Calculations on monoclinic CrMnLi₂O₄ (#12) (start: r²SCAN) with DFT (r²SCAN) yield an Eg (r2SCAN starting point of G0W0) of 0.92 eV.